Computed values

Q: What does r2SCAN give for N-on-As substitution at the Ga-core perfect 60° dislocation of gallium arsenide [F-43m] (Burgers vector 1/2⟨110⟩, line along ⟨110⟩, glide plane (111), core structure: glide set, with a 5/7 ring and a single period, one defect per 16.0 Å of line)?
A: The dNN(N) at the dislocation core, q = 0 is 1.99 Å, the Löwdin charge on N at the dislocation core in charge state 0 is -0.74 e, the distance of the lowest-energy site from the dislocation core centre, charge state 0 is 3.3 Å and the percentage excess in Voronoi volume, in the pristine core, at its preferred site in charge state 0 is -5.9 %.